Q: What does DFT-r2SCAN give for an O atom (of a hydroxyl; neighbours Ga at 2.01 Å (which has 5 O), Zn at 2.14 Å (4 O), In at 2.33 Å (6 O); H at 0.985 Å; 0.98 Å from the defect) at interstitial H (charge +1; as a hydroxyl; nearest metals Ga at 2.5 Å, Zn at 2.7 Å, In at 2.8 Å, Ga at 3.4 Å and Ga at 3.4 Å) in amorphous In-Ga-Zn oxide (In:Ga:Zn = 1:3:2) (remark: such values missed their lab check; a learned potential made the glass)?
A: The nuclear quadrupole coupling constant C_Q of ¹⁷O is -5.05 MHz and the EFG asymmetry parameter η is 0.32.

Task: estimate the DFT-r2SCAN result for an O atom (bonded to 1 In and 2 Ga; 2.91 Å from the defect) at interstitial H (charge -1; as a hydroxyl; nearest metals Ga at 2.4 Å, In at 2.7 Å, In at 2.8 Å, In at 2.8 Å and In at 3.2 Å) in indium gallium oxide (amorphous, 2 In per 1 Ga) (remark: such values missed their lab check; a learned potential made the glass; it may ionize in a larger cell; metals trap two of the electrons, and in HSE06 such forms are almost never as stable as charge +1).
Answer: nuclear quadrupole coupling constant C_Q of ¹⁷O 5.29 MHz and EFG asymmetry parameter η 0.25

Q: What does DFT-r2SCAN give for an O atom (bonded to 2 In, 1 Ga and 1 Zn; 2.74 Å from the defect) at interstitial H (charge -1; as H on metal; nearest metals Zn at 1.7 Å, In at 1.8 Å, Zn at 2.6 Å, Zn at 3.1 Å and Ga at 3.2 Å) in amorphous In-Ga-Zn-O (In:Ga:Zn = 5:1:3) (remark: such values missed their lab check; a learned potential made the glass; usually not the lowest form at this charge)?
A: The nuclear quadrupole coupling constant C_Q of ¹⁷O is -3.84 MHz and the EFG asymmetry parameter η is 0.42.

Task: estimate the LAK on r2SCAN geometries result for an O atom (bonded to 1 In and 3 Zn; 3.41 Å from the defect) at an O vacancy (charge 0; the missing O was bonded to 4 Zn; nearest metals Zn at 1.7 Å, Zn at 1.9 Å, Zn at 1.9 Å, Zn at 3.0 Å and In at 3.4 Å) in amorphous In-Ga-Zn-O (In:Ga:Zn = 1:1:4) (remark: such values missed their lab check; a learned potential made the glass; the sign means little, as η is near 1).
Answer: nuclear quadrupole coupling constant C_Q of ¹⁷O -2.81 MHz

Task: estimate the DFT-r2SCAN result for an O atom (bonded to 2 In, 1 Ga and 1 Zn; 3.28 Å from the defect) at interstitial H (charge -1; as H on metal; nearest metals Zn at 1.7 Å, In at 1.9 Å, Zn at 3.2 Å, Ga at 3.3 Å and Ga at 3.3 Å) in amorphous In-Ga-Zn-O (In:Ga:Zn = 1:1:2) (remark: such values missed their lab check; a learned potential made the glass; usually not the lowest form at this charge).
Answer: nuclear quadrupole coupling constant C_Q of ¹⁷O -3.17 MHz and EFG asymmetry parameter η 0.83

Task: estimate the LAK on r2SCAN geometries result for an O atom (bonded to 2 In and 1 Ga at 1.83 to 2.10 Å) in amorphous InGaZnO4 of low density (5.24 g/cm³) (defect-free, quenched sample 8) (remark: such values missed their lab check; a learned potential made the glass).
Answer: nuclear quadrupole coupling constant C_Q of ¹⁷O 4.85 MHz

Q: What does HSE06 on r2SCAN geometries give for an O atom (bonded to 3 In at 2.02 to 2.05 Å) in In$_2$O$_3$ (amorphous) (defect-free, quenched sample 2) (remark: such values missed their lab check; a learned potential made the glass)?
A: The nuclear quadrupole coupling constant C_Q of ¹⁷O is 5.77 MHz.

Q: What does LAK on r2SCAN geometries give for an O atom (bonded to 1 In and 2 Ga at 1.82 to 2.16 Å) (the higher in coupling of 2 such) in amorphous In-Ga oxide (In:Ga = 1:1) (defect-free, quenched sample 1) (remark: such values missed their lab check; a learned potential made the glass)?
A: The nuclear quadrupole coupling constant C_Q of ¹⁷O is 5.25 MHz.